{"compound": "surface reaction Ir(PF3)_ad → Ir_ad + PF3_ad on IrSi(011) (Si-terminated, b < a < c axis convention)", "method": "rev-vdW-DF2", "d_TS(Ir-P), breaking bond [angstrom]": 3.67, "transition-state imaginary-mode wavenumber with immobile slab atoms, sign dropped [cm^-1]": 57, "transition-state net Bader charge of the adsorbate [e]": -0.93, "ZPE correction to E_a,fwd [eV]": -0.03}